Calculated properties

Compound & Symmetry & System & Method & Remark & Result \\
\hline
hexagonal NbW$_2$MoS$_8$ & P$\bar{6}$m2 & - & PBE+D3(BJ) & - & bulk modulus B 64 GPa \\
tetragonal FeSe & P4/nmm & atomically thin sheet, 1 layer & rev-vdW-DF2 & doubtful & energy of cleavage 0.38 J m-2 \\
tetragonal ordered Si$_{0.5}$Sn$_{0.25}$Ge$_{0.25}$ & P$\bar{4}$m2 & - & DFT-r2SCAN & - & atomic volume 24.2 Å3/atom \\
chalcopyrite AgGaS2 & I-42d & neutral Ga vacancy, 32-atom cell & DFT-PBE & doubtful & total spin magnetic moment of the cell 0.286 Bohr magnetons; maximum site-projected spin moment 0.026 Bohr magnetons \\